{"compound": "Ti2RhN(11-20) surface", "space_group": "R-3m", "system": "slab thickness = 5.8 Å", "method": "DFT (r2SCAN)", "surface energy [J/m2]": 2.36}
{"compound": "La2AgAl7", "space_group": "P4mm", "system": "Al-site Zn (site 4 of 5), 1/28 substitution", "method": "DFT (r2SCAN)", "density of states within about 0.4 eV of the Fermi level [states/eV per atom]": 0.304}
{"compound": "SrTaIr2Al", "space_group": "I-4m2", "method": "DFT (r2SCAN)", "volume [Å³/atom]": 20.1}
{"compound": "AgCuHgGeTe4", "space_group": "I-4", "system": "Hg-site Cd, 1/5 substitution", "method": "PBEsol+D3(BJ)", "remark": "doubtful: it includes the strain energy of another functional's geometry", "substitution energy [eV]": -0.33}